Simulation summary

Within ωB97M(2)//PBE0-D3(BJ), the gas-phase reaction In(Me-amd) + H2O → In(OH) + HMe-amd (Me-amd: N,N'-dimethylacetamidinato) (remark: not checked against measurements; the saddle lies below the separated products; the reactants first form a complex; the barrier from the reactants' complex may be much higher) is found to have a one-step activation enthalpy at 298 K relative to the separated reactants of -22.1 kJ/mol.

Ga on the N site in α-gallium nitride (charge state +1, total spin 3/2, approximate point group C3v) was studied in r2SCAN on HSE06 geometries, where its total gallium spin population equals 1.92 electrons and its total nitrogen spin population equals 1.08 electrons.

wurtzite Al0.67Sc0.33N doped with Zn on 18.8% of cation sites and charge-compensated by vacancies on 6.25% of the N sites (zero external stress, random alloy modelled by one Al23Sc16Zn9N45 SQS) was studied in DFT (r2SCAN) (remark: the same calculation in r2SCAN+rVV10 missed its lab check), where its electronic dielectric constant in the basal plane equals 5.22 and its high-frequency relative permittivity ε∞ along c equals 5.59.

Within scalar-relativistic Hartree-Fock, an isolated system of one neutral manganese atom and one neutral indium atom (different orbitals for different spins, lowest state found) (remark: unlike r2SCAN's) is found to have a number of excess majority-spin electrons at a distance of 1.2 Å of 6, a number of excess majority-spin electrons at a distance of 1.3 Å of 8, a number of excess majority-spin electrons at a distance of 1.4 Å of 8, a number of excess majority-spin electrons at a distance of 1.5 Å of 8, a number of excess majority-spin electrons at a distance of 1.8 Å of 8 and a number of excess majority-spin electrons at a distance of 2 Å of 8.

Within PBEsol + Boltzmann transport with a constant mean free path, RhGe4 in No. 152 (r2SCAN-relaxed structure) (remark: the same calculation in r2SCAN missed its lab check; so anisotropic that a polycrystal's value can lie far from the mean) is found to have a weak-field ordinary Hall coefficient at 295 K with the magnetic field along the a axis of 7.01 ×10⁻¹⁰ m³/C, a RH (ordinary, B → 0, B ∥ c, T = 295 K, negative if electron-like) of 20.7 ×10⁻¹⁰ m³/C and a 295 K ordinary Hall coeff. (low field, avg. over directions, − for electrons, + for holes) of 11.6 ×10⁻¹⁰ m³/C.

the product complex of the gas-phase protolysis Ru(EtCp)(dmpd) + HCl → Ru(EtCp)Cl + Hdmpd (singlet; Hdmpd: 2,4-dimethyl-1,3-pentadiene, dmpd: 2,4-dimethylpentadienyl) was studied in ωB97X-D3(BJ), where its entropy relative to the separated reactants at 298 K and 1 bar equals -144.8 J/(mol K) and its net Hirshfeld charge on the first reactant moiety equals 0.29 e.

A surface Zn atom (bonded to 3 O; 1.6 Å below the adsorbate-free surface's top heavy atom; one of 2 alike) beside intact adsorbed aniline on hydroxylated wurtzite ZnO(0001) with a bridging OH density of 5.6 × 10¹⁴ cm⁻² (surface coverage 0.92 nm⁻²) was studied in r2SCAN on r2SCAN+rVV10 geometries (remark: the slab has an unscreened polarization field; a bond of the surface opens), where its atoms-in-molecules (AIM) charge on Zn in the ground state equals 1.22 e and its Zn Bader charge (core-hole state, incl. hole charge) equals 1.78 e.

Within CCSD(T)//ωB97X-D3(BJ), the gas-phase dissociative ionization e⁻ + SeO2Cl2 → SeOCl2 + O⁺ + 2 e⁻ (remark: not checked against measurements) is found to have a thermodynamic threshold (T = 0 K) of 15.80 eV.